Compound  Space group  System  Functional  Calculated Eg [eV]
VCu  P4/mmm  -  r2SCAN+SOC  0.00
hexagonal Ni₅Sc  P6/mmm, No. 191  shear strain of +2.25% between the [1-100] and [11-20] directions  LDA  0.00
SrPbTeO6  P312  on the lattice of SrSnTeO6  PBE0  4.61
monoclinic Al₄AsP₃S₈Se₈  C2, No. 5  -  HSE06  2.48
tetragonal SnPd₂SrP  I4mm, No. 107  -1.2% (001) biaxial strain  PBEsol+DMFT  0.00
tetragonal BiTi₂  I4/mmm, No. 139  -  r2SCAN  0.00
orthorhombic Al₂SnGeP₄  Amm2, No. 38  ordered, space group Amm2, 0% unlike pairs  HSE06  0.00
orthorhombic Ru₄Ti₃Ge₄  Immm, No. 71  cell parameters taken from Hf₃Ru₄Ge₄  PBEsol  0.00
rhombohedral Cd₃PbSeTe₃  R3m, No. 160  -  PBE0  2.29
tetragonal Al₄Pd₅Mg  P4/mmm, No. 123  -1% (100) biaxial strain  HSE06  0.00
monoclinic Cd₃Pb₂SeTe₄  Cm, No. 8  -  GW (G₀W₀@r2SCAN)  1.71
Be4Zn2Se5Te  P3m1  +0.5% biaxial strain in the (0001) plane  PBEsol0  3.48